DFT results

DFT (r2SCAN) run on triclinic Ti5Ta4Nb2 (No. 2) finished: DOS(E_F) = 1.41 per eV per atom
DFT (r2SCAN) run on orthorhombic Mg2RuB6 (No. 55) finished: DOS(E_F) = 0.24 per eV per atom